{"compound": "C₁₆H₁₈ClN₃O", "space_group": "P-1", "method": "r2SCAN+rVV10", "effective mass of electrons [m_e]": 5.40}
{"compound": "LiGaAs₂O₇", "space_group": "C2", "method": "DFT-r2SCAN", "effective mass of electrons [m_e]": 0.40}
{"compound": "MnCr₂Se₂S₂", "space_group": "F-43m", "method": "DFT-r2SCAN", "effective mass of electrons [m_e]": 0.59}
{"compound": "C8H20N14Ni", "space_group": "P-1", "method": "r2SCAN+rVV10", "effective mass of electrons [m_e]": 4.10}
{"compound": "Na₃PdCr₂S₆", "space_group": "C2/m", "method": "DFT-r2SCAN", "effective mass of electrons [m_e]": 4.60}
{"compound": "C₈H₆Cu₂I₂N₂", "space_group": "P2₁/c", "method": "r2SCAN+rVV10", "effective mass of electrons [m_e]": 15.00}
{"compound": "La4Se7S", "space_group": "P1", "method": "r2SCAN+rVV10", "effective mass of electrons [m_e]": 0.42}
{"compound": "K₂GaSbBr₆", "space_group": "R3", "method": "r2SCAN+rVV10", "effective mass of electrons [m_e]": 0.54}
{"compound": "Fr₂Rb₂CdSb₂", "space_group": "R-3m", "method": "r2SCAN+rVV10", "effective mass of electrons [m_e]": 0.25}
{"compound": "Li₃Mg₅GeSb₃", "space_group": "R3m", "method": "DFT-r2SCAN", "effective mass of electrons [m_e]": 0.30}
{"compound": "K₂PuO₂Cl₄", "space_group": "C2/m", "method": "r2SCAN+rVV10", "effective mass of electrons [m_e]": 13.00}
{"compound": "KAcTe₂", "space_group": "P6₃/mmc", "method": "r2SCAN+rVV10", "effective mass of electrons [m_e]": 0.52}
{"compound": "Rb3AuSi4", "space_group": "Pmmn", "method": "DFT-r2SCAN", "effective mass of electrons [m_e]": 0.58}
{"compound": "RbCu₂H₃Se₂O₁₀", "space_group": "C2/m", "method": "DFT-r2SCAN", "effective mass of electrons [m_e]": 25.00}
{"compound": "SmTbO₂Te", "space_group": "I4mm", "method": "DFT-r2SCAN", "effective mass of electrons [m_e]": 2.40}
{"compound": "K(O2)F2", "space_group": "C2/m", "method": "r2SCAN+rVV10", "effective mass of electrons [m_e]": 10.00}
{"compound": "Tl₄CaCd₃F₁₂", "space_group": "Im-3m", "method": "DFT-r2SCAN", "effective mass of electrons [m_e]": 0.57}
{"compound": "K₃Ag₃As₂", "space_group": "R-3m", "method": "r2SCAN+rVV10", "effective mass of electrons [m_e]": 0.29}
{"compound": "LaInO3", "space_group": "P63cm", "method": "DFT-r2SCAN", "effective mass of electrons [m_e]": 0.44}
{"compound": "BaInP", "space_group": "P3m1", "method": "r2SCAN+rVV10", "effective mass of electrons [m_e]": 0.78}
{"compound": "Rb3La3PuS8", "space_group": "R-3m", "method": "r2SCAN+rVV10", "effective mass of electrons [m_e]": 18.00}
{"compound": "CsRbTiTe₃", "space_group": "C2/m", "method": "r2SCAN+rVV10", "effective mass of electrons [m_e]": 3.30}
{"compound": "MgFeSn2O6", "space_group": "P1", "method": "r2SCAN+U", "effective mass of electrons [m_e]": 0.31}
{"compound": "Mg₂Sn₃O₈", "space_group": "C2/m", "method": "DFT-r2SCAN", "effective mass of electrons [m_e]": 0.33}
{"compound": "KLiPu₂S₄", "space_group": "Cmcm", "method": "DFT-r2SCAN", "effective mass of electrons [m_e]": 2.40}
{"compound": "CaYbInSe₄", "space_group": "Pnma", "method": "r2SCAN+rVV10", "effective mass of electrons [m_e]": 9.80}
{"compound": "BaHf₄(PO₄)₆", "space_group": "R-3", "method": "DFT-r2SCAN", "effective mass of electrons [m_e]": 3.60}
{"compound": "C₈H₁₁N₅O₄", "space_group": "P-1", "method": "r2SCAN+rVV10", "effective mass of electrons [m_e]": 8.30}
{"compound": "Tl₂NbBr₆", "space_group": "P2₁/c", "method": "r2SCAN+rVV10", "effective mass of electrons [m_e]": 1.60}
{"compound": "TbPS₄", "space_group": "I4₁/acd", "method": "DFT-r2SCAN", "effective mass of electrons [m_e]": 1.80}
{"compound": "SrPbF₆", "space_group": "Fm-3m", "method": "DFT-r2SCAN", "effective mass of electrons [m_e]": 1.10}
{"compound": "CrSiF₆", "space_group": "P-1", "method": "r2SCAN+U", "effective mass of electrons [m_e]": 8.50}